Formula, Space group, System, Theory, Remark, Result
Pb4Sb2O, I4/mmm, -, DFT (PBEsol), -, calculated band gap Eg 0.00 eV
Hf₂RuN₃, "Immm, #71", -, DFT (PBEsol), -, DOS within ~0.2 eV of EF 0.236 states/eV per atom; Hill-averaged shear modulus GH 81.16 GPa; Young's modulus (Voigt–Reuss–Hill average) 222.7 GPa; ν (Hill average) 0.372; vL (polycrystal) 5.598 km s⁻¹; transverse elastic wave velocity in the polycrystal 2.526 km s⁻¹
CaVNiAs₂, "I4̄m2, #119", -, DFT (PBEsol), -, density 5.667 g/cm^3; mean nearest-neighbor separation 2.536 Å; unit-cell parameter a 3.906 Å; unit-cell edge length c 11.51 Å; average nearest-neighbor distance at the 20-coordinate Ca site 3.431 Å
In₄BiSb₃, "I4mm, #107", at 2 gigapascals, r2SCAN-L, -, calculated band gap Eg 0.00 eV
In₂S₂Te, "Immm, #71", -, DFT (r2SCAN), -, DOS within ~0.2 eV of EF 0.207 states/eV per atom
MgHfPtZn, F-43m, +0.75% biaxial strain in the (001) plane, hybrid DFT (HSE06), without LO-TO splitting, highest-frequency Γ mode without LO–TO splitting 273 cm^-1
ZrNbCN, P4/mmm, -, hybrid DFT (HSE06), -, DOS within ~0.2 eV of EF 0.308 states/eV per atom; mean magnitude of the group velocity on the Fermi surface 9.121 10⁵ m/s
MoRu₄Co, "R3, #146", -0.8% biaxial strain parallel to (0001), DFT (r2SCAN), -, calculated band gap Eg 0.00 eV
Ag2Ga2Se3Te, C2, -, SOGGA, -, volume per atom 25.3 A^3/atom
ScMnNiRh, Pmmm, -, optB86b-vdW, doubtful: it includes the strain energy of another functional's geometry, formation energy referenced to the P4/mmm phases of ScMnRh₂ and ScMnNi₂ -6.733 meV/atom
MgGeN2, I-42d, -, DFT (PBEsol), -, bulk modulus B 155 GPa
BaCaCu₂Ag₂, "P3̄m1, #164", -, hybrid DFT (HSE06), -, volume per atom 25.0 A^3/atom
Rb₂In₂As₂O, "C2/m, #12", -, DFT (r2SCAN), doubtful, hole effective mass mh* harmonically averaged over directions 0.483 m_0
WC-type TaC, -, -, DFT (PBEsol), -, lowest optical-branch frequency at the BZ center (negative for an imaginary mode) 505.3 cm^-1
MgGeAs2, I-42d, at 1.5 GPa, Hartree-Fock, -, calculated minimum direct energy gap 7.036 eV
Ti₂P₂TeSe, "Imm2, #44", -, HISS+SOC, -, calculated band gap Eg 0.00 eV
PtAl₄, "R3̄m, #166", -, r2SCAN+SOC, -, volume per atom 15.6 A^3/atom
In2GaAlAs4, Pm, -, AM05, -, formation energy referenced to the Amm2 phases of In₃AlAs₄ and Ga₃AlAs₄ 16.91 meV/atom
FrBa₂F₅, "I4/mmm, #139", -, DFT (PBEsol), -, "lowest optical-branch frequency at the BZ center (negative for an imaginary mode) -58.44 cm^-1; orientationally averaged electronic relative permittivity εr,∞ 2.471; long-wavelength index of refraction (isotropic average) 1.572; signed birefringence (nε − nω) -0.025"
Sc2CuAl3, Cm, -, DFT (PBEsol), -, bulk resistivity at room temperature 33.8 uOhm cm
Ba₂ZnCuAl₆, "R3̄m, #166", -, HISS, -, DOS within ~0.2 eV of EF 0.420 states/eV per atom
GeSi₅C₆, "P3m1, #156", -, PET-OMat-S (machine-learned potential), -, formation energy -0.15 eV atom⁻¹
GaAl3AsSb3, R3m, +3% uniaxial strain along [1-100], PET-OMat-S+D3(BJ) (machine-learned potential), -, E_strained − E_unstrained 6.095 meV/atom; uniaxial tensile stress (negative in compression) 2.382 GPa
Zn₂SnSiN₄, "I4̄, #82", +2% biaxial strain parallel to (001), r2SCAN+D3(BJ), -, "lowest optical-branch frequency at the BZ center (negative for an imaginary mode) 163.2 cm^-1; orientationally averaged electronic relative permittivity εr,∞ 5.713; long-wavelength index of refraction (isotropic average) 2.390"